Simulation summary

compound	case	functional	remark	E_m(V_Si) along [1-10] [eV]	E_m(V_Si) along [22-1] [eV]	self-interstitial migration barrier along [1-10] (Si) [eV]	self-interstitial migration barrier along [22-1] (Si) [eV]
Si self-diffusion along the Σ9 (114)[1-10] symmetric tilt grain boundary in diamond-cubic Si	q = 0 e	HSE06 hybrid DFT	not checked against measurements	1.45	1.95	0.42	1.08